Calculated properties

According to DFT (r2SCAN), tetragonal ScPd₆Au (P4/mmm, No. 123) has an elastic constant (C11) of 271 GPa, an elastic constant (C12) of 90.6 GPa, an elastic constant (C13) of 145 GPa, an elastic constant (C33) of 208 GPa, an elastic constant (C44) of 73.6 GPa and an elastic constant (C66) of 22.0 GPa.